Simulation summary

ScZrFeGe₂ (C2/m, No. 12)
functional: WC
remark: doubtful: it includes the strain energy of another functional's geometry
formation energy: -0.72 eV per atom

Ba₈InN₄ (R-3m, No. 166)
functional: BLYP
formation energy: -0.64 eV per atom

NbMo₂S₃Se₃ (P3m1, No. 156)
functional: LDA
remark: doubtful: it includes the strain energy of another functional's geometry
formation energy: -0.94 eV per atom

C13H17I2N5O2Pt (P-1)
functional: HSE06+D3(BJ)
formation energy: -0.19 eV per atom

Ga₄B₃P₇ (Imm2, No. 44)
functional: PET-MAD-S 1.6 (machine-learned potential)
formation energy: -0.34 eV per atom

Ta₂TiVO₈ (Cmmm, No. 65)
functional: PBEsol
formation energy: -2.79 eV per atom

Cs2PdHg2Cl8 (C2/m)
functional: r2SCAN
formation energy: -1.26 eV per atom

Ce₄Pt₃AuIn₂ (Amm2, No. 38)
functional: HSE06
formation energy: -1.04 eV per atom